First-principles data

Task: estimate the r2SCAN+U result for ilmenite nickel(II) titanate (R-3, No. 148).
Answer: crystal density 5.07 g/cm³ and decomposition energy (negative if stable) -7 meV/atom
As measured, it has a density of 5 g/cm³ (hexagonal, 298 K).

Q: What does r²SCAN give for Be2In3Al2Si2N9 (Pna21)?
A: The net magnetization is 0.00 Bohr magnetons per atom.

Task: estimate the r²SCAN result for tetragonal Ni3CoFe2 (P4/mmm, No. 123).
Answer: average volume per atom 11.1 Å³/atom

Q: What does HSE give for tetragonal ZnMgGeO4 (P4_122, No. 91)?
A: The calculated electronic band gap is 4.73 eV.

Q: What does r2SCAN+rVV10 give for triclinic Nb3Se8Br4 (P-1, No. 2)?
A: The crystal density is 5.14 g/cm³, the decomposition energy (negative if stable) is 27 meV/atom and the atomisation energy per atom is 3.98 eV/atom.

Task: estimate the HSE result for monoclinic Al4MgAs4Te (P2_1, No. 4).
Answer: calculated electronic band gap 2.54 eV

Q: What does r2SCAN+rVV10 give for the (010) surface of CdZn3O4 (Cm) (remark: from the mean of two faces 0.6 eV apart)?
A: The VBM depth below vacuum (semi-local functional) is 6.02 eV and the electron affinity (semilocal DFT) is 5.32 eV.

Task: estimate the r2SCAN+rVV10 result for tetragonal Re10Ta24BaGe4 (P4/mmm, No. 123).
Answer: net magnetization 0.00 Bohr magnetons per atom